Simulation summary

We ran r2SCAN+rVV10 on a surface Ti atom (bonded to 5 O and H; 0.8 Å below the adsorbate-free surface's top heavy atom) beside intact adsorbed SiH3(NiPr2) on bare anatase TiO2(101) (coverage 0.86 per nm²) and found that its Ti-O bond length (min) is 1.81 angstrom, its longest Ti-O bond distance is 2.04 angstrom and its bond distance R(Ti–H) is 2.12 angstrom.